Calculated properties

wurtzite GaN (P63mc), Mg on Ga's site next to interstitial F | HSE06 (remark: Mg_Ga–F_i can rearrange into a lower defect) | total magnetic moment in charge state 0: 0 μ_B | total magnetic moment in charge state -1: 1 μ_B | total magnetic moment in charge state -2: 0 μ_B
alpha-Al2O3, Al-site Ga neighboring Al-site Zn (Ga_Al–Zn_Al) | HSE06 | total magnetic moment in charge state +1: 2 μ_B | total magnetic moment in charge state 0: 1 μ_B | total magnetic moment in charge state -1: 0 μ_B
wurtzite ZnO (P63mc), Li on Zn's site next to N on O's site | HSE06 (remark: the host may rearrange around Li_Zn–N_O(+4)) | total magnetic moment in charge state +4: 0 μ_B
monoclinic HfO2, O-site C neighboring Hf-site Sn (C_O–Sn_Hf) | HSE06 (remark: the host may rearrange around C_O–Sn_Hf(+6); C_O–Sn_Hf(+6) may not be converged) | total magnetic moment in charge state +6: 0 μ_B
HfZrO4 (Pc), F on O's site next to a vacancy of Zr, an ordered alloy | HSE06 (remark: F_O–v_Zr(+1) can rearrange into a lower defect; the host may rearrange around F_O–v_Zr(+1); F_O–v_Zr can rearrange into a lower defect) | total magnetic moment in charge state +1: 0 μ_B
C-type O3Sc2, Sc-site Mg neighboring Sc-site Zr (Mg_Sc–Zr_Sc) | HSE06 | total magnetic moment in charge state +1: 1 μ_B | total magnetic moment in charge state 0: 0 μ_B | total magnetic moment in charge state -2: 0 μ_B
α-quartz GeO2 (P3121), Ge-site Al neighboring O-site F (Al_Ge–F_O) | HSE06 (remark: Al_Ge–F_O(-2) is lower with its parts further apart) | total magnetic moment in charge state -2: 0 μ_B
zinc-blende GeSi, Ge-site P neighboring Ge-site Sn (P_Ge–Sn_Ge), an ordered alloy | HSE06 (remark: P_Ge–Sn_Ge(+1) can rearrange into a lower defect) | total magnetic moment in charge state +1: 0 μ_B
β-Si3N4 (P63/m), C on N's site next to a vacancy of N | HSE06 | total magnetic moment in charge state +2: 0 μ_B | total magnetic moment in charge state 0: 0 μ_B | total magnetic moment in charge state -1: 1 μ_B | total magnetic moment in charge state -2: 0 μ_B | total magnetic moment in charge state -3: 1 μ_B
anatase TiO2 (I41/amd), Y on Ti's site next to a vacancy of O | HSE06 (remark: Y_Ti–v_O(+1) is lower with its parts further apart) | total magnetic moment in charge state +1: 0 μ_B
rhombohedral LaAlO3 (R-3c), vacancy of Al next to a vacancy of O | HSE06 (remark: the host may rearrange around v_Al–v_O(+2)) | total magnetic moment in charge state +2: 1 μ_B
hexagonal La2O3 (P-3m1), La-site Ge neighboring La-site Ge (Ge_La–Ge_La) | HSE06 (remark: some electrons of Ge_La–Ge_La(-4) may be the host's own; Ge_La–Ge_La(-4) may not be converged; the host may rearrange around Ge_La–Ge_La(-4)) | total magnetic moment in charge state -4: 0 μ_B
BN (F-43m), Mg on B's site next to Si on B's site | HSE06 | total magnetic moment in charge state +1: 1 μ_B | total magnetic moment in charge state 0: 0 μ_B
bixbyite In2O3, In-site Mo neighboring interstitial F (Mo_In–F_i) | HSE06 | total magnetic moment in charge state +1: 1 μ_B | total magnetic moment in charge state 0: 2 μ_B
wurtzite AlN (P63mc), Ge on Al's site next to Y on Al's site | HSE06 | total magnetic moment in charge state +1: 0 μ_B
zinc-blende CSi, C-site Cl (Cl_C) | HSE06 | total magnetic moment in charge state +3: 0 μ_B | total magnetic moment in charge state +2: 1 μ_B | total magnetic moment in charge state +1: 0 μ_B
2H-Se2W (P63/mmc), Se-site N neighboring W-site Ta (N_Se–Ta_W) | HSE06 | total magnetic moment in charge state 0: 0 μ_B | total magnetic moment in charge state -1: 1 μ_B | total magnetic moment in charge state -2: 0 μ_B
cubic diamond (C), substitutional Ge (Ge_C) | HSE06 | total magnetic moment in charge state 0: 0 μ_B
bromellite (BeO), O-site F neighboring O-site F (F_O–F_O) | HSE06 (remark: F_O–F_O(-3) may not be converged) | total magnetic moment in charge state -3: 1 μ_B
zinc-blende InP (F-43m), Cd on In's site next to interstitial H | HSE06 | total magnetic moment in charge state 0: 0 μ_B
α-quartz O2Si (P3221), Si vacancy neighboring interstitial Li (V_Si–Li_i) | HSE06 (remark: the host may rearrange around v_Si–Li_i(+1)) | total magnetic moment in charge state +1: 2 μ_B
diamond cubic Si (Fd-3m), Ge on Si's site next to Pt on Si's site | HSE06 | total magnetic moment in charge state +2: 0 μ_B | total magnetic moment in charge state +1: 1 μ_B
AsGa, As-site O (O_As) | HSE06 | total magnetic moment in charge state +1: 0 μ_B
monoclinic ZrO2 (P21/c), F on O's site next to Sr on Zr's site | HSE06 (remark: the host may rearrange around F_O–Sr_Zr(+2)) | total magnetic moment in charge state +2: 1 μ_B